First-principles data

Calculations on Hf-site Pb in baddeleyite-type hafnium oxide (total magnetic moment 1 μB for q = +1 and 0 μB for q = 0) with HSE06 (remark: from an extrapolated curve; such values missed their lab check) yield a Franck–Condon shift d_FC in charge state +1, from the geometry of charge state 0 of 0.91 eV and a Huang–Rhys factor on the q = +1 potential energy surface, starting from the q = 0 structure of 29.
With HSE06-D3(BJ)//r²SCAN+rVV10, we obtain for the reaction Mo(cht)(CO)3 → Mo(cht)(CO)2* + CO (Mo(cht)(CO)3 = tricarbonyl(cycloheptatriene)molybdenum) on amorphous Ta2O5 with 4.7 OH per nm² (1.27 nm² cell) (remark: not checked against measurements; one patch of a glass that a learned potential made; other bonds change too; the slab has a lower form) a reaction energy from the separated reactants to the adsorbed products of -0.64 eV, a ΔE_r for non-interacting reactants going to non-interacting products of -0.14 eV and a product desorption energy of 0.50 eV.
Calculations on one Ir atom on free-standing monolayer 1H-MoS2 with Re in place of one Mo (where it lands, in a periodic sheet of 81 atoms) with HSE06+rVV10 on r²SCAN+rVV10 geometries yield a top filled electronic level, measured from the vacuum level on the side where the atom sits of -5.93 eV and an E_LUMO vs. vacuum level on the side with the atom of -4.19 eV.
Calculations on the reaction O-H* + GaMe3 → O-GaMe2* + CH4 (GaMe3 = trimethylgallium) on a-Al2O3 with an OH site density of 7.2 sites/nm² (lateral cell area: 1.11 nm²) with HSE06-D3(BJ)//r²SCAN+rVV10 (remark: r2SCAN+rVV10 missed its lab check on barriers; includes a surface proton's move; one patch of a glass that a learned potential made; the slab has a lower form) yield a reaction barrier from the adsorbed state of 0.59 eV.
With r²SCAN on HSE06 geometries, we obtain for interstitial C in β-silicon nitride in No. 176 (charge +1, spin 1/2, about C1 symmetry, nucleus: C with 2 N at 1.36 to 1.50 Å and 1 Si at 1.82 Å, part of the defect and with the most spin) a net spin within the atom's Voronoi cell of 0.675 electrons.
Calculations on the gas-phase dissociation AlMe(SiH3) → AlMe + SiH3 with CCSD(T)//ωB97X-D3(BJ) (remark: not checked against measurements) yield a bond dissociation energy (BDE) at 0 K of 1.40 eV.
Calculations on the transition state of the gas-phase protolysis Rh(CH2CHCH2)(CO)2 + HCOOH → Rh(HCOO)(CO)2 + CH3CHCH2 (singlet path) with ωB97X-D3(BJ) yield a r(Rh–C) for the bond being broken of 2.17 Å, a Mayer bond order of the breaking Rh–C bond of 0.83, a r(H–O) for the bond being broken of 1.20 Å, a Mayer bond order of the breaking H–O bond of 0.47, a Rh···O separation in the nascent bond of 2.12 Å and a MBO of the forming Rh–O bond of 0.33.
Calculations on Cu_4/NH-TiN(111) (full NH layer on the next N sites) (lowest-energy structure found, unreacted with the surface) with PBEsol (remark: the same calculation in r2SCAN+rVV10 missed its lab check; an idealized termination) yield a −E_form per atom of the adsorbed cluster, relative to isolated adatoms (positive = stable) of 0.14 eV, an E_(N−1) + E_1 − E_N (adsorbed clusters and isolated adatom) of 0.16 eV, an E_form per atom (vs. bulk metal) of 1.57 eV, a mean adsorption energy per atom relative to free atoms (positive = exothermic) of 2.50 eV and a dissociation energy into adsorbed 2-atom and 2-atom clusters of 0.41 eV.
Calculations on the reaction Hf(MeCp)2Me(OMe) → Hf(MeCp)2(OMe)* + Me* (Hf(MeCp)2Me(OMe) = methoxo(methyl)bis(methylcyclopentadienyl)hafnium) at a full inhibitor layer of trimethoxy(propyl)silane (bound by Si(nPr)(OMe)3 → SiC5H13O2* + CH2O* + ½ H2; 2.0 per nm²) on W (110), bare (supercell area 1.48 nm², p_gas = 10 Pa) with transition-state theory on rev-vdW-DF2//r²SCAN+rVV10 (remark: not checked against measurements; a product has no bond to the surface, and might desorb; an unconfirmed saddle; the inhibitors move aside, over an unknown barrier; the product can fall back, so it assumes a further step that takes 1 s; with estimated vibrations) yield a log10 of the site-normalised net rate (s⁻¹) at 150 °C, parallel reactions not considered of -16.9, a log10 of the site-normalised net rate (s⁻¹) at 250 °C, parallel reactions not considered of -15.0 and a log10 of the site-normalised net rate (s⁻¹) at 350 °C, parallel reactions not considered of -15.2.
With r²SCAN+rVV10//rev-vdW-DF2, we obtain for the reaction CH3C(CH2)CH2* → tmm* + H* on N-terminated ε-TaN(10-11) (tmm: trimethylenemethane) (remark: not checked against measurements) an energy change of the surface reaction, each species adsorbed on its own of -0.91 eV.
Calculations on the gas-phase dissociative ionization e⁻ + Zn(SMe)2 → Zn(SMe)⁺ + SMe + 2 e⁻ with B2GP-PLYP-D3(BJ)//ωB97X-D3(BJ) (remark: not checked against measurements) yield a thermochemical threshold E_th(0 K) of 11.00 eV.
With r²SCAN (VASP), we obtain for bismuth on an aluminum site at a coherent twin boundary (CTB) on (111) in cubic aluminum in No. 225 a relaxation volume far from the fault of 18.9 Å^3.